Simulation summary

When the Si4CGe3(11-20) surface [P3m1] (3.7 Å thick) is calculated with vdW-DF2, the VBM depth below vacuum is 5.31 eV.

When Ni_Cu^× in CoNiCuSi [F-43m] (cell size N_atoms = 32) is calculated with HSE06 (remark: doubtful), the net spin magnetisation per cell is 14.52 Bohr magnetons.

When Sn2SiGeTe6 [P31m] is calculated with r2SCAN (remark: doubtful: it includes the strain energy of another functional's geometry), the heat of formation is -0.17 eV per atom.

When Va_O^× (next to 2 Ti and 1 V) in Ti4VO8 [C2/m] (pure-element reservoirs, 26-atom supercell) is calculated with r²SCAN+rVV10, the energy of formation is 5.57 eV.

When a (001)-oriented film of ScTiIr (approximately 8 Å thick, indexed in the ordered unit cell, with La on the outermost Sc sites) is calculated with HSE06 (remark: doubtful), the electron work function is 2.50 eV.

When an isolated sheet of SnGeO3 [P21/c] (1-layer) is calculated with HSEsol+SOC, the calculated lowest direct bandgap is 3.341 eV and the direction-averaged hole mass m_h (harmonic mean) is 0.934 m₀.

We ran AM05 on Pd3Bi [Pmma] and found that its D(E) averaged from about 0.4 eV below to about 0.4 eV above E_F is 0.532 states/eV per atom.

We ran PBEsol on Zn3CoF8 [C2/m] and found that its largest atomic spin magnetic moment is 2.549 Bohr magnetons.

When an isolated sheet of CdI2-type hafnium disulfide (1-layer) is calculated with r²SCAN+D3(BJ), the direction-averaged hole mass m_h (harmonic mean) is 0.268 m₀.

When I_Se in Cd3SeTe2 [Cc] (1 out of 6) is calculated with HSE06, the calculated widest DOS gap near the Fermi level E_F is 1.345 eV and the calculated energy separation between the highest filled and lowest empty states is 0.000 eV.

When Ta_In (6-fold site) in Ni2In3 [P-3m1] (1 out of 18) is calculated with r²SCAN+SOC, the D(E) averaged from about 0.4 eV below to about 0.4 eV above E_F is 0.363 states/eV per atom.

We ran PET-MAD-S 1.6 (machine-learned potential) on the cubic ruthenium diselenide(001) surface (9.0 Å thick) and found that its surface formation energy is 1.07 J/m^2.

We ran PET-OMat-S (machine-learned potential) on Ba2As3P3 [Cm] and found that its aggregate shear-wave velocity V_S is 2.099 km/s and its elastic-constant Debye temperature T_D is 230.8 K.

We ran vdW-DF3-opt2 on the GaAl2PAs2(100) surface [Immm] (7.2 Å thick) (remark: doubtful: it includes the strain energy of another functional's geometry) and found that its surface formation energy is 0.79 J/m^2.

When the Nb3N(100) surface [Pnma] (11.0 Å thick) is calculated with HSE06, the D(E) averaged from about 0.2 eV below to about 0.2 eV above E_F is 0.342 states/eV per atom.

We ran LDA on YAg5Al7 [C2] and found that its D(E) averaged from about 0.4 eV below to about 0.4 eV above E_F is 0.259 states/eV per atom.